DFT results

In5N2P3 [R3m] by r²SCAN => density of states within about 0.2 eV of the Fermi energy 0.073 states/eV per atom
Ag2Ni3Sn2 [C2/m], (001) surface, 10.0 Å film by GGA-PBEsol => surface energy 1.23 J m⁻²